Calculated properties

When orthorhombic CuInPI (space group I212121, No. 24) (+1.5% shear strain between [010] and [001]) is calculated with GGA-PBE, the average nearest-neighbor distance is 2.463 Å, the distance from iodine to the closest atom in its first coordination shell is 2.828 Å and the maximum distance from I to its first-shell neighbors is 3.060 Å.
When wurtzite cadmium telluride (space group P63mc, No. 186) (+1.5% uniaxial strain along [1-100], other dimensions held) is calculated with GGA-PBEsol, the average nearest-neighbor distance is 2.814 Å, the distance from tellurium to the closest atom in its first coordination shell is 2.814 Å and the maximum distance from Te to its first-shell neighbors is 2.820 Å.
When a sheet of CdTeMoO6 (+0.5% biaxial strain in its plane) is calculated with DFT-LDA, the average nearest-neighbor distance is 1.843 Å, the distance between the outermost atomic planes is 7.590 Å, the distance from molybdenum to the closest atom in its first coordination shell is 1.686 Å and the maximum distance from Mo to its first-shell neighbors is 1.845 Å.
We ran GGA-PBEsol on rhombohedral ordered Si0.5Ge0.25Sn0.25 (space group R3m, No. 160) (+4.5% shear strain between [11-20] and [0001]) and found that its average nearest-neighbor distance is 2.444 Å, its distance from silicon to the closest atom in its first coordination shell is 2.396 Å and its maximum distance from Si to its first-shell neighbors is 2.594 Å.
When rhombohedral ordered In0.5Ga1.5O3 (space group R3, No. 146) (+2% biaxial strain in the (0001) plane, other dimensions held) is calculated with GGA-PBEsol, the average nearest-neighbor distance is 1.982 Å, the distance from gallium to the closest atom in its first coordination shell is 1.954 Å and the maximum distance from Ga to its first-shell neighbors is 2.138 Å.
We ran GGA-PBEsol on tetragonal TiCo2Ta (space group P4/mmm, No. 123) (+3.6% shear strain between [001] and [110]) and found that its average nearest-neighbor distance is 2.557 Å, its distance from cobalt to the closest atom in its first coordination shell is 2.557 Å and its maximum distance from Co to its first-shell neighbors is 2.619 Å.
We ran GGA-PBE on BaSrRu2O6 (space group P4/mmm) (-4.5% biaxial strain in the (001) plane, other dimensions held) and found that its average nearest-neighbor distance is 2.092 Å, its distance from oxygen to the closest atom in its first coordination shell is 1.916 Å and its maximum distance from O to its first-shell neighbors is 2.024 Å.
When monoclinic ordered Ta0.5Nb0.5O2 (space group P21/c, No. 14) (+3% uniaxial strain along [100], other dimensions held) is calculated with r²SCAN, the average nearest-neighbor distance is 2.029 Å, the distance from oxygen to the closest atom in its first coordination shell is 2.024 Å and the maximum distance from O to its first-shell neighbors is 2.128 Å.
When rhombohedral MgSnCSe (space group R3m, No. 160) (-2.4% uniaxial strain along [11-20], other dimensions held) is calculated with GGA-PBEsol, the average nearest-neighbor distance is 2.236 Å, the distance from tin to the closest atom in its first coordination shell is 2.013 Å and the maximum distance from Sn to its first-shell neighbors is 2.013 Å.
We ran GGA-PBEsol on rhombohedral TiTa2NbCo8 (space group R3m, No. 160) (+1.6% uniaxial strain along [0001], other dimensions held) and found that its average nearest-neighbor distance is 2.459 Å, its distance from cobalt to the closest atom in its first coordination shell is 2.315 Å and its maximum distance from Co to its first-shell neighbors is 2.378 Å.
When monoclinic AuGaCl4 (space group C2/m, No. 12) (at 3 GPa) is calculated with PBE+D3(BJ) (remark: doubtful), the average nearest-neighbor distance is 2.245 Å.
We ran GGA-PBEsol on Ru (ruthenium) (+3.38% shear strain between [0001] and [1-100]) and found that its average nearest-neighbor distance is 2.592 Å, its distance from ruthenium to the closest atom in its first coordination shell is 2.592 Å and its maximum distance from Ru to its first-shell neighbors is 2.691 Å.
We ran GGA-PBE on cubic In6PtGe2O9 (space group Fm-3m, No. 225) (+1.5% biaxial strain in the (001) plane, other dimensions held) and found that its average nearest-neighbor distance is 2.070 Å, its distance from oxygen to the closest atom in its first coordination shell is 1.790 Å and its maximum distance from O to its first-shell neighbors is 2.682 Å.
We ran GGA-PBEsol on tetragonal SrTiO3 (strontium titanate) (space group I4/mcm, No. 140) (on the lattice of SrSnO3) and found that its average nearest-neighbor distance is 2.176 Å and its mean Ti-site bond distance (CN = 6) is 2.023 Å.
When stannite Cu2HgSnSe4 (space group I-42m) (+1.5% shear strain between [001] and [110]) is calculated with GGA-PBE, the average nearest-neighbor distance is 2.500 Å, the distance from mercury to the closest atom in its first coordination shell is 2.721 Å and the maximum distance from Hg to its first-shell neighbors is 2.721 Å.
When cubic Cs2AgYF6 (space group Fm-3m, No. 225) (on the lattice of Cs2NaYF6) is calculated with DFT-LDA, the average nearest-neighbor distance is 2.324 Å and the mean Ag-site bond distance (CN = 6) is 2.285 Å.
When orthorhombic Sc3RuC4 (space group Immm, No. 71) (-3% biaxial strain in the (001) plane, other dimensions held) is calculated with GGA-PBEsol, the average nearest-neighbor distance is 1.843 Å, the distance from carbon to the closest atom in its first coordination shell is 1.413 Å and the maximum distance from C to its first-shell neighbors is 1.413 Å.
We ran GGA-PBEsol on LaScO3 (space group R3c) (on the lattice of YScO3) and found that its average nearest-neighbor distance is 2.083 Å and its mean La-site bond distance (CN = 6) is 2.459 Å.
We ran GGA-PBE on ScGaO3 (space group R32) (+2.4% biaxial strain in the (0001) plane, other dimensions held) and found that its average nearest-neighbor distance is 2.049 Å, its distance from oxygen to the closest atom in its first coordination shell is 2.025 Å and its maximum distance from O to its first-shell neighbors is 2.253 Å.
We ran GGA-PBE on triclinic ordered ZnSn0.25Ge0.25Si0.5N2 (space group P1, No. 1) (-3% biaxial strain in the (001) plane, other dimensions held) and found that its average nearest-neighbor distance is 1.825 Å, its distance from nitrogen to the closest atom in its first coordination shell is 1.717 Å and its maximum distance from N to its first-shell neighbors is 2.062 Å.
We ran GGA-PBEsol on monoclinic YSc2Ga3N6 (space group Cm, No. 8) (on the lattice of YSc2In3N6) and found that its average nearest-neighbor distance is 2.069 Å and its mean Ga-site bond distance (CN = 6) is 2.311 Å.
We ran GGA-PBEsol on hexagonal ZrMoP (space group P-62m, No. 189) (+1.6% biaxial strain in the (0001) plane, other dimensions held) and found that its average nearest-neighbor distance is 2.591 Å, its distance from zirconium to the closest atom in its first coordination shell is 2.729 Å and its maximum distance from Zr to its first-shell neighbors is 3.000 Å.
We ran GGA-PBEsol on hexagonal ZrRuSi (space group P-62m, No. 189) (+4.5% shear strain between [1-100] and [11-20]) and found that its average nearest-neighbor distance is 2.550 Å, its distance from zirconium to the closest atom in its first coordination shell is 2.696 Å and its maximum distance from Zr to its first-shell neighbors is 3.076 Å.
We ran r²SCAN on monoclinic MgGeO3 (magnesium metagermanate) (space group Cm, No. 8) (+1% uniaxial strain along [100], other dimensions held) and found that its average nearest-neighbor distance is 1.828 Å and its distance from oxygen to the closest atom in its first coordination shell is 1.720 Å.
We ran GGA-PBE on Li2Ga (space group P63/mmc) (on the lattice of Ti2Ga) and found that its average nearest-neighbor distance is 2.656 Å and its mean distance between the Li site and its first-shell neighbors is 2.877 Å.
When rhombohedral ordered HfSi1.5Ge0.5C2 (space group R3m, No. 160) (+3% biaxial strain in the (0001) plane, other dimensions held) is calculated with rev-vdW-DF2, the average nearest-neighbor distance is 2.035 Å, the distance from hafnium to the closest atom in its first coordination shell is 2.085 Å and the maximum distance from Hf to its first-shell neighbors is 2.269 Å.
We ran GGA-PBEsol on a free-standing 2D crystal of ZrSe2 (zirconium diselenide) and found that its average nearest-neighbor distance is 2.674 Å, its distance between the outermost atomic planes is 3.159 Å, its a is 3.738 Å and its mean Zr-site bond distance (CN = 6) is 2.674 Å.
When cubic In2O (indium suboxide) (space group Pn-3m, No. 224) is calculated with GGA-PBEsol, the average nearest-neighbor distance is 2.177 Å, the a is 5.028 Å and the mean In-site bond distance (CN = 2) is 2.177 Å.
We ran r²SCAN on orthorhombic NbRh (space group Pmma, No. 51) (+4.5% shear strain between [010] and [100]) and found that its average nearest-neighbor distance is 2.689 Å, its distance from niobium to the closest atom in its first coordination shell is 2.689 Å and its maximum distance from Nb to its first-shell neighbors is 3.011 Å.
When orthorhombic ordered Sn0.4Si0.1Ge0.5 (space group Imm2, No. 44) (+3% uniaxial strain along [010], other dimensions held) is calculated with r²SCAN, the average nearest-neighbor distance is 2.593 Å, the distance from tin to the closest atom in its first coordination shell is 2.615 Å and the maximum distance from Sn to its first-shell neighbors is 2.798 Å.
When orthorhombic ordered Sc0.4In0.2Al0.4N (space group Immm, No. 71) (+3% uniaxial strain along [100], other dimensions held) is calculated with r²SCAN, the average nearest-neighbor distance is 2.151 Å, the distance from scandium to the closest atom in its first coordination shell is 2.159 Å and the maximum distance from Sc to its first-shell neighbors is 2.326 Å.
When tetragonal Ru2HgSi (space group P4/mmm, No. 123) (+2.4% uniaxial strain along [110], other dimensions held) is calculated with GGA-PBEsol, the average nearest-neighbor distance is 2.579 Å, the distance from silicon to the closest atom in its first coordination shell is 2.472 Å and the maximum distance from Si to its first-shell neighbors is 2.513 Å.